First-principles data

Q: What does r2SCAN meta-GGA give for Zr at the Sc position in MgCu2-type ScNi2 (1 of 8 replaced)?
A: The density of states N(E) averaged over approximately EF ± 0.4 eV is 0.749 states/eV per atom.